Computed values

[CCSD(T)//ωB97X-D3(BJ)] gas-phase oxidative addition RhCp + CH4 → RhH(CH3)Cp (remark: the same calculation in ωB97M-V missed its lab check on transition metals' reaction enthalpies): reaction enthalpy ΔHr (298 K) = -74.7 kJ/mol
[ωB97M-V//PBE0-D3(BJ)] gas-phase reaction C2H6 → C2H5 + H (remark: not checked against measurements): heat of reaction, ΔH, at 298 K = 421.2 kJ/mol
[r2SCAN-D4//PBE0-D3(BJ)] gas-phase reaction HfMe4 + HF → HfMe3F + CH4: ΔrH(298 K) = -242.7 kJ/mol
[ωB97M-V//PBE0-D3(BJ)] gas-phase reaction Zn(NEt2)2 → Zn(NHEt)(NEt2) + C2H4 (remark: not checked against measurements): ΔrH(298 K) = 82.9 kJ/mol, reaction Gibbs free energy at 298 K and 1 bar = 30 kJ/mol, reaction Gibbs free energy at 500 K and 1 bar = -8 kJ/mol, reaction Gibbs free energy at 700 K and 1 bar = -45 kJ/mol
[ωB97M(2)//PBE0-D3(BJ)] gas-phase reaction Al(iPr)3 → AlH(iPr)2 + propene (remark: not checked against measurements): ΔrH(298 K) = 100.3 kJ/mol
[ωB97M(2)//PBE0-D3(BJ)] gas-phase reaction Si(NMe2)4 → SiH(NMe2)3 + MeN=CH2 (remark: not checked against measurements): ΔrH(298 K) = 164.2 kJ/mol
[CCSD(T)//PBE0-D3(BJ)] gas-phase reaction PH2(OtBu) → PH + tBuOH (remark: not checked against measurements): ΔrH(298 K) = 203.4 kJ/mol
[r2SCAN-D4//PBE0-D3(BJ)] gas-phase reaction Cu(acac)2 + HF → CuF(acac) + Hacac, acac: acetylacetonato (remark: not checked against measurements): ΔrH(298 K) = 72.8 kJ/mol
[ωB97M-V//ωB97X-D3(BJ) (ωB97X-V for some structures)] gas-phase oxidative addition Ru(PhEt) + H2O → RuH(PhEt)(OH), PhEt: ethylbenzene (remark: this method missed its lab check on transition metals' reaction enthalpies): reaction enthalpy ΔHr (298 K) = -150.4 kJ/mol, ΔGr at 1 bar and 100 °C = -88.4 kJ/mol, ΔGr at 1 bar and 200 °C = -71.5 kJ/mol, ΔGr at 1 bar and 300 °C = -54.6 kJ/mol, ΔGr at 1 bar and 400 °C = -37.8 kJ/mol
[ωB97M(2)//PBE0-D3(BJ)] gas-phase reaction SiMe3(NHEt) → SiHMe3 + HN=CHMe (remark: not checked against measurements): ΔrH(298 K) = 144.4 kJ/mol
[r2SCAN-D4//ωB97X-D3(BJ)] gas-phase reaction HfI4 + Si(NH2)(OSiH3)3 → Hf(NHSi(OSiH3)3)I3 + HI, second reactant: a molecular model of an amino group on oxide; surface modeled: silicon oxynitride (remark: not checked against measurements; the pair has a much lower bound form, so the molecule may stay on the site instead; the new group bends back onto the metal, which a surface may not allow): reaction enthalpy ΔHr (298 K) = 18.8 kJ/mol
[PBE0-D3(BJ)] the gas-phase reaction SnCl3(NiPr2) → SnHCl3 + iPrN=CMe2 (remark: not checked against measurements): ΔrH(298 K) = 82.3 kJ/mol, reaction entropy at 298 K and 1 bar = 188 J/(mol K)
[ωB97M(2)//PBE0-D3(BJ)] gas-phase reaction MoF6 → MoF5 + F: heat of reaction, ΔH, at 298 K = 365.6 kJ/mol
[ωB97M-V//PBE0-D3(BJ)] gas-phase reaction Ni(acac)2 + H2O → Ni(OH)(acac) + Hacac, acac: acetylacetonato (remark: not checked against measurements; spin-contaminated; a ground state's spin is unsure): ΔrH(298 K) = 108.7 kJ/mol, reaction Gibbs free energy at 298 K and 1 bar = 82 kJ/mol, reaction Gibbs free energy at 500 K and 1 bar = 64 kJ/mol, reaction Gibbs free energy at 700 K and 1 bar = 45 kJ/mol
[RPBE//PBE0-D3(BJ)] gas-phase reaction Ta(CH3)3Cl2 → Ta(CH3)Cl2 + C2H6 (remark: not checked against measurements; a ground state's spin is unsure): heat of reaction, ΔH, at 298 K = 138.2 kJ/mol
[PBE0-D3(BJ)] gas-phase reaction SnEt4 + NH3 → SnEt3(NH2) + C2H6 (remark: not checked against measurements): ΔrH(298 K) = -21.3 kJ/mol, reaction entropy at 298 K and 1 bar = 21 J/(mol K)